Computed values

With B2GP-PLYP-D3(BJ)//ωB97X-D3(BJ), we obtain for the gas-phase ion-pair formation e⁻ + CO → C⁺ + O⁻ + e⁻ (remark: not checked against measurements) a thermochemical threshold at 0 K of 20.89 eV.

With r2SCAN+rVV10, we obtain for the reaction Ge2H6 → Ge2H5* + H* (with the H going to the surface's N, opening one of the surface's Si-N bonds) on a-Si$_3$N$_4$ with 4.3 NH$_2$/nm² and 4.3 NH/nm² (lateral cell area: 1.16 nm²) (remark: not checked against measurements; its edge-sharing tetrahedra may be unusually reactive; one patch of a glass that a learned potential made; the slab has a lower form) a ΔE$_r$ for forming the adsorbed products from the non-interacting reactants of -0.07 eV.

With DD-r2SCAN, we obtain for Rh on Hf's site in monoclinic HfO2 [P21/c] (net spin 1 μB at charge -2 and 0 μB at charge -3, in a metastable form at charge -3) (remark: a lower electronic state was found; one vibration describes it poorly; the host also self-traps holes; such values missed their lab check) a luminescence band width at 0 K for capture of a hole by the defect with charge -3 of 0.49 eV.

With scalar-relativistic r2SCAN, we obtain for the neon–silicon neutral-atom pair in isolation (pair potential normalized to the Coulomb repulsion of the bare nuclei, lowest electronic state obtained) (remark: not checked against measurements) a screening function Φ(R = 0.8 Å) of 0.0342, a screening function Φ(R = 0.9 Å) of 0.0225, a screening function Φ(R = 1 Å) of 0.0149, a screening function Φ(R = 1.1 Å) of 0.0101, a screening function Φ(R = 1.2 Å) of 0.00689 and a screening function Φ(R = 1.3 Å) of 0.00482.